Simulation summary

Al5 As5 Be2 Te5 Zn3 (No. 81), S substitutional on As by the study of a defect in HSE06 (with r²SCAN's lattice and size correction) => E_C − E_D for S (HSE06) 0.31 eV, HSE06 defect acceptor level above the VBM 2.10 eV, deepest defect level from the nearest band edge (HSE06) 0.31 eV